Simulation summary

Calculations on Cd2HgSe3 (space group P3m1, #156) with DFT (LDA) yield an atomic volume of 27.1 Å^3/atom.